Computed values

We ran HSE06 on Sn4SeS3C4N4F4 [Pm] (remark: doubtful: it includes the strain energy of another functional's geometry) and found that its energy of mixing from SnSCNF and SnSeCNF in the Pnma structure is 0.038 meV/atom.

When Sn2SeSC2N2F2 [Pmn21] is calculated with PET-MAD-S 1.6 (machine-learned potential) (remark: doubtful: it includes the strain energy of another functional's geometry), the energy of mixing from SnSCNF and SnSeCNF in the Pnma structure is 0.587 meV/atom.